Simulation summary

| Compound | Method | Remark | Shortest interatomic distance to Ti at the top of the lowest hopping barrier [Å] | Transition-state height above the clean surface's topmost atom, for the lowest-barrier hop [Å] | Absolute value of the Hirshfeld-projected spin moment on the adatom, easiest-hop TS [Bohr magnetons] |
|---|---|---|---|---|---|
| lone W atom adsorbed on Ti(0001) with both in-plane lattice constants expanded by 1.5% | DFT (PBEsol) | functionals disagree on its spin | 2.30 | 1.50 | 0.01 |